Mn3Nb2Ta (No. 123), (110)-oriented surface, 6.4-Å-thick slab | r2SCAN | calculated band gap 0.00 eV
gray As (No. 166), two-dimensional (2D) nanosheet, N = 2 layers | rVV10 | electron affinity 4.28 eV
CdHg2SeTe2 (Imm2), (100) surface, 4.5 Å film | LDA (remark: doubtful: it includes the strain energy of another functional's geometry) | surface energy 0.26 J/m2
O8Pb3SrTi2 (No. 38) | PBEsol (remark: doubtful) | mean electron effective mass 0.64 m_e
Fe7MnNi3Pt3 (No. 99) | r2SCAN (remark: doubtful: the cell is unstable against strain in DFT) | bulk modulus 186 GPa
2H-MoSe2 (P63/mmc), Y substituting for Mo, 1 in 8 | mBEEF (remark: doubtful: it includes the strain energy of another functional's geometry) | substitution energy 0.37 eV
Ba3O9Ru2Zn (No. 164), v_O^{0} (next to 2 Ru), cell size N_atoms = 30 | WC (remark: doubtful: the average over energy may be far from the value at the Fermi level itself, and can even change the other way) | density of states within about 0.4 eV of the Fermi level 0.676 states/eV per atom
F5Rb2Ti (No. 123) | PBEsol | density of states within about 0.4 eV of the Fermi level 0.343 states/eV per atom | spin polarisation near the Fermi level 98.42 % | largest spin moment on one atom 0.743 μB
MgTe2 (Pnnm), Se substituting for Te, 1 in 32 | r2SCAN | substitution energy -0.32 eV
Ge2La2Sc (No. 127) | r2SCAN | volume 26.2 Å³/atom
VOF3, sheet | PBEsol | electron affinity 6.25 eV
C5Ca4FeMnNi (No. 8) | PET-OMat-S (machine-learned potential) | volume 16.1 Å³/atom
C5Ta3Zr2 (No. 139), v_Ta^{0} (site 1 of 2), cell size N_atoms = 50 | r2SCAN | mean outward shift of the defect site's first shell of neighbours 0.093 Å | largest shift of a host atom 0.195 Å
Co2Si2Y (No. 139), (100)-oriented surface, 7.7-Å-thick slab | r2SCAN | surface energy 2.33 J/m2
IrO2 (No. 136), (101)-oriented surface, 12.9-Å-thick slab | r2SCAN | work function 5.33 eV
In3PdSc4, (110)-oriented film, ca. 9 Å thick, in the ordered crystal's own setting | PBEsol | work function 3.82 eV